Computed values

* Zr₃B₄ [Immm], neutral v_Zr defect (12-fold site), 35-atom cell, B-rich growth conditions: HSE06 hybrid DFT (remark: doubtful: it includes the strain energy of another functional's geometry) defect formation energy 4.9 eV
* Mg₂Rh₂Si [P4/mbm], neutral v_Rh defect, 40 atoms per supercell, pure elements as reference: HSE06 hybrid DFT (remark: doubtful: it includes the strain energy of another functional's geometry) defect formation energy 2.5 eV
* Ru₅Pt₃ [Cmm2], neutral Pt_Ru defect (next to 5 Pt and 7 Ru), 32-atom cell, Ru-rich growth conditions: r2SCAN+D3(BJ)-ATM defect formation energy -0.2 eV
* dicesium uranyl tetrachloride [C2/m], neutral v_U defect, 36 atoms per supercell, pure elements as reference: r2SCAN meta-GGA (remark: doubtful: it includes the strain energy of another functional's geometry) defect formation energy 16.2 eV
* Cd₄SnS₄Se [Cm], neutral v_S defect (site 1 of 4), 30 atoms per supercell, pure elements as reference: HSE06 hybrid DFT (remark: doubtful: it includes the strain energy of another functional's geometry) defect formation energy 2.6 eV
* Ga₆PSb₅ [Pm], neutral v_Sb defect (site 1 of 5), 24 atoms per supercell, pure elements as reference: HSE06 hybrid DFT (remark: doubtful: it includes the strain energy of another functional's geometry) defect formation energy 3.4 eV
* Cd₂Sn₂AsSb₃ [C2], neutral Heᵢ defect, 32 atoms per supercell, pure elements as reference: PET-OMat-S (machine-learned potential) defect formation energy 0.4 eV
* SrPtIn₄ [P2₁/m], neutral v_Pt defect, 24 atoms per supercell, pure elements as reference: DFT (PBEsol) defect formation energy 2.0 eV
* La₆Al₂O [Fm3̄m], neutral La_Al defect, 36 atoms per supercell, pure elements as reference: r2SCAN+SOC (remark: doubtful: it includes the strain energy of another functional's geometry) defect formation energy 1.9 eV
* Sc₂Pd₃Sn₂ [R3m], neutral v_Pd defect (14-fold site), 28 atoms per supercell, pure elements as reference: DFT (PBEsol) defect formation energy 1.0 eV
* NaIrS2 [P-3m1], neutral Ir vacancy, 36-atom cell, from the pure elements: optPBE-vdW defect formation energy 2.0 eV
* Li₂HgHF₆ [C2/m], neutral v_Li defect, 30 atoms per supercell, pure elements as reference: DFT (PBEsol) defect formation energy 6.0 eV
* SrMgAl₃ [I4̄m2], neutral v_Al defect (4-fold site), 45 atoms per supercell, pure elements as reference: MACE-MPA-0 (machine-learned potential) defect formation energy 1.7 eV
* CsGaH₄ [Pnma], neutral Csᵢ defect, 48 atoms per supercell, pure elements as reference: MACE-MPA-0 (machine-learned potential) defect formation energy 0.7 eV
* SrRhF₆ [R3̄m], neutral Hᵢ defect, 24 atoms per supercell, pure elements as reference: DFT-LDA (remark: doubtful: it includes the strain energy of another functional's geometry) defect formation energy -1.0 eV
* SrPdIn [P6̄m2], neutral v_Pd defect, 36 atoms per supercell, pure elements as reference: BEEF-vdW (remark: doubtful: it includes the strain energy of another functional's geometry) defect formation energy 1.2 eV
* CsKS [P4/nmm], neutral v_K defect, 24 atoms per supercell, pure elements as reference: DFT (PBEsol) defect formation energy 2.5 eV
* ordered In₀.₅Al₀.₅N [Pmn2₁], neutral v_N defect (site 2 of 4), 32 atoms per supercell, pure elements as reference: r2SCAN+D4 (remark: doubtful) defect formation energy 2.6 eV
* Mg₄Ga₂N [I4₁/amd], neutral v_Mg defect (9-fold site), 28 atoms per supercell, pure elements as reference: DFT-LDA (remark: doubtful: it includes the strain energy of another functional's geometry) defect formation energy 1.3 eV
* FeNi2 [P-62m], neutral Fe vacancy (site 1 of 2), 27-atom cell, Fe-rich: MACE-MPA-0 (machine-learned potential) defect formation energy 1.4 eV
* Ni₂SnSb [P6̄m2], neutral v_Sn defect, 32 atoms per supercell, pure elements as reference: r2SCAN+rVV10 defect formation energy 2.8 eV
* SnSi₄C₂Ge₃ [Cm], neutral C_Si defect (next to 1 C), 30 atoms per supercell, pure elements as reference: DFT (PBEsol) defect formation energy 1.6 eV
* TaNb₂SiC₄ [P3m1], neutral Cᵢ defect, 32 atoms per supercell, pure elements as reference: SevenNet-l3i5 (machine-learned potential) defect formation energy 2.0 eV
* BaMnIrAs2 [I-4m2], neutral Ba vacancy, 25-atom cell, from the pure elements: PET-OMat-S (machine-learned potential) (remark: not the ground state) defect formation energy 2.1 eV
* TaV2W3 [P4/mmm], neutral V vacancy, 24-atom cell, from the pure elements: DFT (PBEsol) defect formation energy 4.2 eV
* Sc₂Pd₂Ga [Immm], neutral Gaᵢ defect, 30 atoms per supercell, pure elements as reference: r2SCAN meta-GGA defect formation energy -0.1 eV
* MgCdSTe [Pmm2], neutral Cd vacancy, 32-atom cell, from the pure elements: r2SCAN+D3(BJ)-ATM defect formation energy 3.0 eV
* Y₃RuAl₃Sn₂ [P31m], neutral Ru_Al defect, 27 atoms per supercell, pure elements as reference: r2SCAN meta-GGA defect formation energy 1.4 eV
* BaCu₂GaS₄ [I4̄2m], neutral Cᵢ defect, 32 atoms per supercell, pure elements as reference: SevenNet-0 (machine-learned potential) defect formation energy 2.2 eV
* Sc₄AgCu₂Zn [R3̄m], neutral Zn_Ag defect, 32 atoms per supercell, pure elements as reference: r2SCAN meta-GGA defect formation energy -0.3 eV
* Mg3Cd3Zn2S8 [P-4], neutral Zn interstitial, 32-atom cell, from the pure elements: r2SCAN meta-GGA defect formation energy 2.9 eV
* Al2PAs [P1], neutral H interstitial, 32-atom cell, from the pure elements: HSE06 hybrid DFT (remark: doubtful: it includes the strain energy of another functional's geometry) defect formation energy 2.3 eV